Simulation summary

hexagonal perovskite Ba5Nb4O15, point defect Hf_{Nb} (3-fold site), on 1 of 4 sublattice sites | r2SCAN meta-GGA | net spin moment of the cell: 1.001 μB | largest spin moment on one atom: 0.274 μB
Ba2GaSe (Cmcm), (100) surface, 9.4 Å film | SG4 | density of states within about 0.2 eV of the Fermi level: 0.700 states/eV per atom
GeSi6C (R3m), (11-20) surface, 7.4 Å film | HSE06 hybrid DFT (remark: doubtful) | electron affinity: 4.96 eV
Au3In3PdSn3 (P3m1, no. 156) | DFT (PBEsol) | elastic constant C33: 149.7 GPa | elastic constant C44: 25.97 GPa | Poisson's ratio (Hill average): 0.373 | longitudinal speed of sound in a polycrystal: 3.349 km/s | transverse speed of sound in a polycrystal: 1.506 km/s | elastic Debye temperature: 179.1 K